Calculated properties

clean m-HfO2(-111), surface Hf atom (bonded to 6 O, and to F of the adsorbate; 1.2 Å below the adsorbate-free surface's top heavy atom) beside intact adsorbed SF6, coverage 0.76 per nm² | PBEsol ΔSCF on r2SCAN+rVV10 geometries (remark: its lab check passed, but had no case like this; its calibration, in a metal, may not carry over; less sure for a transition metal in a compound) | core-level Hf 4f7/2 binding energy (from the vacuum level of the adsorbate-free surface, calibrated to one measured line): 21.52 eV